Computed values

1. K2NiAlO4 (I-4), double counting: following, kelvin: 600: PBEsol+DMFT at 600 K magnetic-ion contribution to the states at the poorer edge of that gap 50 %
2. Ca3AgO4 (Pm-3m): r2SCAN+DMFT at 600 K magnetic-ion contribution to the states at the poorer edge of that gap 0.00 %
3. La2MoO5 (Pnma), double counting: following, bands: pbesol, kelvin: 600: PBEsol+DMFT at 600 K magnetic-ion contribution to the states at the poorer edge of that gap 60 %
4. Li2AgO2 (Immm), double counting: following, bands: r2scan, kelvin: 600: r2SCAN+DMFT at 600 K magnetic-ion contribution to the states at the poorer edge of that gap 35 %
5. CrO(PO4) (Pnma), double counting: following, kelvin: 600: PBEsol+DMFT at 600 K magnetic-ion contribution to the states at the poorer edge of that gap 61 %
6. trirutile Cr2TeO6, double counting: following, kelvin: 600: PBEsol+DMFT at 600 K magnetic-ion contribution to the states at the poorer edge of that gap 49 %
7. Ca2FeMoO6 (P-1), double counting: following, kelvin: 600: PBEsol+DMFT at 600 K magnetic-ion contribution to the states at the poorer edge of that gap 0.00 %
8. O1-CoO2 (P-3m1), double counting: following, kelvin: 600: PBEsol+DMFT at 600 K magnetic-ion contribution to the states at the poorer edge of that gap 0.00 %